compound & space group & case & functional & remark & result \\
\hline
In-Ga-Zn oxide (amorphous, 1:1:2 metal atomic ratio) & - & Zn atom (neighbours O at 1.97, 1.99 and 2.00 Å; H at 1.58 Å; nearest metal Zn at 2.91 Å; 1.58 Å from the defect) at an O vacancy holding one H (charge -1; as H on metal; the missing O was bonded to 1 In, 1 Ga and 2 Zn; nearest metals In at 1.7 Å, Zn at 2.1 Å, Zn at 2.2 Å, Ga at 2.6 Å and Ga at 3.5 Å) & HSE06 ΔSCF on r2SCAN geometries & not checked against measurements; a learned potential made the glass; metals trap two of the electrons, and in HSE06 such forms are almost never as stable as charge +1; without the cell's charged background, about 0.2 eV higher per unit of positive charge & XPS chemical shift ΔEb of the Zn 2p level relative to its mean in the defect-free film 0.35 eV \\
amorphous HfO₂ with 6.7 OH groups/nm² & - & O atom (bonded to C and Ti, and to Hf of the surface; one of 3 alike) of intact adsorbed Ti(OMe)4, coverage 0.84 per nm² & r2SCAN+rVV10 & one small patch, and a learned potential made the glass; a bond of the surface opens & d(O–C) 1.42 angstrom; d(O–Ti) 1.96 angstrom; d(O–Hf_surf) 2.20 angstrom; height along the surface normal, measured from the adsorbate-free slab's topmost heavy atom -1.4 angstrom \\
Mg substituting for Al at the (211) twin boundary in θ-CuAl2 & - & one solute atom per 0.74 nm² & RPBE & not checked against measurements & ΔW_sep per solute atom (Rice-Wang), as-cleaved solute site, negative for embrittlement -0.05 eV \\
zinc-blende SiGe & F-43m & vacancy of Ge next to interstitial O, an ordered alloy, net spin 1 μB at charge -1 and 0 μB at charge -2 & DFT-r2SCAN & the same atoms are lower as another defect; such energies were too low in their lab check & vertical photoionization energy for electron emission from charge state -2 0.25 eV; vertical transition energy for radiative hole capture, initial charge state -2 0.53 eV \\
one S atom on free-standing graphene with a single C vacancy & - & - & r2SCAN+rVV10 & barely checked against measurements & change in adsorption energy from the pristine sheet to the deepest site, negative if more strongly bound -6.56 eV \\
HO₂⁻ cleavage of the Si–N bond in Si(NH₂)F₂–NHSiH₃ (Si3N4 cluster model) in aqueous solution, without O–O bond scission & - & 3 further explicit waters, etchant at 1 mol/L, associative path & ωB97M-V/SMD//B3LYP-D4 & this method missed its lab check & ΔGRC relative to isolated reactants (T = 25 °C) 14.2 kJ mol⁻¹; Gibbs energy of activation Δ‡G for TS1 measured from the isolated reactants (formation of the Si-O bond, 25 °C) 31.2 kJ mol⁻¹; Gibbs free energy of the first intermediate (adduct) relative to the separated reactants at 25 °C -25.0 kJ mol⁻¹; relative free energy of the second transition structure (H transfer) at 25 °C, with the sum of the isolated reactants set to zero -3.8 kJ mol⁻¹; ΔG of the second intermediate vs. separated reactants (adduct, 25 °C) -12.9 kJ mol⁻¹; ΔG(separated reactants → TS3, 25 °C) for Si–O formation coupled with 2 H transfers 11.4 kJ mol⁻¹ \\
wolfram & Pm-3n & vacancy-mediated Be diffusion, on W's site, paired with a vacancy of W & DFT-r2SCAN & not checked against measurements & migration barrier within the (001) plane 2.63 eV; upper limit on the migration energy for diffusion in all three dimensions 2.74 eV; highest transition-state energy among the impurity hops, referenced to the ground-state impurity–vacancy complex 1.69 eV; solute–vacancy binding enthalpy at 0 K (positive when the pair is bound) 0.05 eV \\
indium mononitride & P6₃mc & wurtzite structure, in shear on (0001) along [1-100], other stresses relaxed & DFT-PBEsol & the same calculation in r2SCAN missed its lab check & τ_ideal (true shear stress, first peak) 9.99 GPa \\
elemental silicon-I & - & Cu interstitial defect, neutral, 1 unpaired electron & r2SCAN + T-matrix & not checked against measurements; leaves out scattering by the defect's spin or reorientation; sensitive to a small gap between the defect's levels & lowest resonant phonon-scattering frequency, sharp or broad, from the scattering phase shifts 1.9 THz \\
wurtzite ZnO(10-10) bearing 11.9 F per nm² after fluorination & - & surface Zn atom (bonded to 2 O and F, and to F of the adsorbate; 2.7 Å below the adsorbate-free surface's top heavy atom) beside reacted WF6 (split into F5W (on O and Zn) and F (on Zn)), coverage 0.75 per nm² & PBEsol ΔSCF on r2SCAN+rVV10 geometries & its lab check passed, but had no case like this; the surface is metastable, as it has a lower form; other products may be lower & Zn 2p3/2 core-level shift with respect to the substrate line 0.66 eV \\
gas-phase abstraction V(N(CH₃)₂)4 + H → V(CH₃NCH₂)(N(CH₃)₂)3 + H₂ & - & - & r2SCAN-D4//ωB97X-D3(BJ) & the same calculation in ωB97M-V missed its lab check on transition metals' reaction enthalpies; a ground state's spin is unsure & enthalpy of reaction at 298 K -67.0 kJ mol⁻¹ \\
RuAl(110) with 1.0 Br per nm² on its terrace & - & etch step *RuBr + *Br → RuBr2(g) (the Ru is an adatom, and takes Br from the terrace), 1.00 nm² cell & r2SCAN+rVV10 & not checked against measurements; a higher saddle may lie on the way; its electronic state is in doubt; r2SCAN+rVV10's magnetism here may be an artefact & activation energy of the reverse reaction, measured from the adsorbed products 0.35 eV \\
tungsten monocarbide & P-6m2 & vacancy-mediated Pd diffusion, on W's site, paired with a vacancy of W, rich limits set by the pure elements or spontaneous vacancies, ignoring other compounds & RPBE on r2SCAN geometries & the same calculation in r2SCAN missed its lab check; diffusion in real samples may be far faster & activation energy of diffusion with equilibrium vacancies, W-rich 8.99 eV; activation energy of diffusion with equilibrium vacancies, C-rich 8.58 eV \\
gaseous Os(OH)4 & - & name: tetrahydroxoosmium & G0W0@ωB97X-D3(BJ)//ωB97X-D3(BJ) & not checked against measurements; a ground state's spin is unsure & EB of occupied level 13 (numbered from the HOMO, degenerate levels grouped) 15.1 eV; EB of occupied level 14 (numbered from the HOMO, degenerate levels grouped) 15.8 eV; EB of occupied level 15 (numbered from the HOMO, degenerate levels grouped) 16.2 eV; EB of occupied level 16 (numbered from the HOMO, degenerate levels grouped) 17.1 eV; EB of occupied level 17 (numbered from the HOMO, degenerate levels grouped) 17.4 eV; EB of occupied level 18 (numbered from the HOMO, degenerate levels grouped) 19.0 eV \\
zinc-blende gallium monoarsenide & - & Fe interstitial defect, charge +2, spin 2, about C3v symmetry, nucleus: Fe with 4 As at 2.48 to 2.61 Å and 6 Ga at 2.86 to 3.00 Å, part of the defect and with the most spin & DD-PBE0 on HSE06 geometries & - & net spin within the atom's Voronoi cell 3.146 electrons \\
Ge dangling bond backed by Ge_2O, with added OH, in the interface region of GeO₂ on a Ge(001) substrate & - & 0.8 Å into the Ge from interface 1 & DFT-HSE06 & one site in one model; the passivant also bonds to other atoms; its depth differs with its charge & total spin magnetization in charge state 0 0.00 μ_B \\
1.5% biaxially compressed SiO₂/Si(001) & - & Si atom (bonded to 3 O at 1.61 to 1.64 Å and 1 Si at 2.39 Å; 1.2 Å from the defect's centre; 3.3 Å into the amorphous SiO2 from the interface) at an O vacancy (charge 0; 2.7 Å into the amorphous SiO2 from the interface) in a stack & HSE06 ΔSCF & atoms' shifts narrowly missed their lab check; one small model of the interface; the frozen core made Si's shifts 12% too large in test molecules & Si 2p chemical shift relative to the same atom in the absence of the defect -0.69 eV \\
bixbyite In2O3 & Ia-3 & interstitial N, net spin 2 μB at charge +1 and 1 μB at charge 0 & DD-r2SCAN & - & (+/0) donor level above the valence band 2.75 eV; (+/0) donor level below the conduction band 0.77 eV \\
pristine (0001) surface of hexagonal La₂O₃ & - & ordered monolayer of the carboxylic acid C11H5F17O2 (R-COOH → RCOO* + H*, R = 1H,1H,2H,2H-perfluorodecyl, H* on a surface anion), 3.74 molecules per nm², 2 per cell & rev-vdW-DF2 & this kind of calculation missed its lab check; includes a rearrangement of the surface & ML thickness (top atom of uncoated substrate to top atom of film, leaving out H) 15.6 angstrom \\
NaCl & Fm-3m & in shear on (110) along [1-10], other stresses relaxed & DFT-r2SCAN & past the first instability in r2SCAN & stored elastic energy under 14.9% shear deformation 32.2 meV per atom; stored elastic energy under 15.8% shear deformation 35.6 meV per atom; stored elastic energy under 16.6% shear deformation 39.0 meV per atom; stored elastic energy under 17.5% shear deformation 42.4 meV per atom; stored elastic energy under 18.4% shear deformation 46.0 meV per atom; stored elastic energy under 19.2% shear deformation 49.5 meV per atom \\
pristine (010) facet of Pnma NiSi (smallest lattice constant b) & - & C atom (bonded to O and Ni, and to Ni of the surface; one of 2 alike) of intact adsorbed Ni(CO)4, coverage 0.89 per nm² & RPBE ΔSCF on r2SCAN+rVV10 geometries & its lab check passed, but had no case like this; the thin slab distorts; the surface is metastable, as it has a lower form; partly dissociated, with a bond stretched by over 18%; at best metastable, as a reacted form is lower & C 1s core-level binding energy (CLBE, Fermi-level reference, aligned to one measured peak) 285.91 eV \\
otherwise clean AlN(10-10) & - & reaction H2O(g) + H* → OH* + H2(g) (exchange with a surface group; the molecule's H atom bonds to the surface group's H atom, and the rest of the molecule stays on the surface) at a surface Al atom, 1.23 nm² cell & HSE06-D3(BJ)//r2SCAN+rVV10 & not checked against measurements & binding energy before reaction (negative if bound) -1.53 eV; energy of the separated products relative to the separated reactants -1.02 eV; reaction energy to the adsorbed product state, referenced to the separated reactants, before desorption -1.31 eV; energy required to desorb the gaseous product 0.30 eV \\
second intermediate in the aqueous cleavage of the Si-N bond of Si(NH2)F2-NHSiH3 (a cluster model of silicon nitride) by HO2⁻ (keeping its O-O bond) & - & 3 further explicit waters, etchant at 1 mol/L, associative path; at this point: adduct & B3LYP-D4/C-PCM & - & Si(central)–N(leaving) bond length 1.734 angstrom; new Si–O bond length 1.677 angstrom; ∠(new ligand–central atom–leaving group) 125 ° \\
amorphous gallium zinc oxide with an atomic Ga:Zn ratio of 1:5 & - & O atom (bonded to 4 Zn; 2.78 Å from the defect) at interstitial H (charge +1; as a hydroxyl; nearest metals Zn at 2.3 Å, Zn at 2.5 Å, Zn at 2.5 Å, Zn at 2.6 Å and Zn at 2.7 Å) & DFT-r2SCAN & such values missed their lab check; a learned potential made the glass & nuclear quadrupole coupling constant C_Q of ¹⁷O 2.59 MHz; ηQ 0.84 \\
the reaction 5 Ta(N(CH3)2)5(g) + 6 NH3(g) → Ta5N6(s) + 25 HCN(g) + 43/2 H2(g) + 25 CH4(g) & - & - & rev-vdW-DF2 & this method missed its lab check, putting depositions too far uphill & ΔE_rxn (electronic) 28.74 eV; ΔrG at 200 °C, pi = 1 bar for every gas -20.55 eV; ΔrG at 300 °C, pi = 1 bar for every gas -29.08 eV; ΔrG at 400 °C, pi = 1 bar for every gas -37.63 eV \\
amorphous gallium zinc oxide with an atomic Ga:Zn ratio of 2:1 & - & O atom (bonded to 3 Ga; 3.40 Å from the defect) at interstitial H (charge -1; as H on metal; nearest metals Ga at 1.5 Å, Zn at 2.2 Å, Ga at 2.7 Å, Ga at 3.2 Å and Zn at 3.7 Å) & HSE06 on r2SCAN geometries & such values missed their lab check; a learned potential made the glass; usually not the lowest form at this charge & nuclear quadrupole coupling constant C_Q of ¹⁷O 4.24 MHz \\
cubic boron monoarsenide & F-43m & H interstitial defect, net spin 0 μB at charge +1 and 1 μB at charge 0 & HISS + one-dimensional multiphonon theory with HSE06 coupling & from an extrapolated curve; other routes probably dominate; such values missed their lab check badly, and real capture can be far faster & electron trapping cross-section at 300 K, direct multiphonon mechanism, trap charge +1 before capture 1.7e-21 cm² \\
[WOCl₂(OH)₃]²⁻ in aqueous solution & - & octahedral, doublet & ωB97M-V/SMD//B3LYP-D4 with no outer waters & - & W–Cl Wiberg bond index 0.44; tungsten–oxo Wiberg bond order (WBO) 1.64; minimum W–OH Wiberg bond order 0.59; WBI_max(W–OH) 0.69 \\
the aqueous cleavage of the Al-O bond of Al(OH)2(H2O)-OSi(OH)3 (a cluster model of a silicate of Al) by HF2⁻ & - & 3 further explicit waters, etchant at 1 mol/L, a path on which the metal first binds the new group & DLPNO-CCSD(T)/CBS//B3LYP-D4 plus ωB97M-V/SMD solvation & this method missed its lab check; includes the metal's uptake of water; the metal may hold too few waters; forms with a further bridge, which can be much lower, were left out & ΔGRC relative to isolated reactants (T = 25 °C) -16.3 kJ mol⁻¹ \\
solid Os(C5Me5)H5 & - & molecular crystal, space group P21212, 4 formula units per primitive cell & PBE0-D4//rev-vdW-DF2 & the same calculation in rev-vdW-DF2 missed its lab check on differences between like compounds & magnitude of the static lattice energy (vibrations neglected) 86.3 kJ mol⁻¹; subl. enthalpy (298 K) 80.7 kJ mol⁻¹; ΔE_disp (D4 part of the static sublimation energy) 86.2 kJ mol⁻¹ \\
MgO & Fm-3m & Rh on Mg's site, net spin 0 μB at charge +1 and 1 μB at charge 0 & DFT-r2SCAN & from an extrapolated curve; such barriers missed their lab check, and real ones can be far lower & classical electron capture barrier at charge +1 from the configuration coordinate diagram 0.22 eV \\
MnCl₂(10-14) surface & - & reaction Mn* + Cl* + HNMe2(g) → Mn(NMe2)* + HCl(g) at a top Mn atom (originally bonded to 5 Cl), 1.58 nm² cell & RPBE//r2SCAN+rVV10 & not checked against measurements & reaction energy of ligand uptake 1.25 eV \\